Computed values

[harmonic transition-state theory on optB88-vdW//rev-vdW-DF2] SiH₃N(C(CH₃)(NCH₃))(CH₃)* → Me-amd* + SiH₃* step on NiSi(010) (Ni/Si termination, axes b < a < c), Me-amd: N,N'-dimethylacetamidinate (remark: the same calculation in rev-vdW-DF2 missed its lab check on barriers; a pose with a barely broken bond is lower; it probably has a faster way to split): log10 k_b (s⁻¹ per site, unit coverages) at 300 °C = 0.5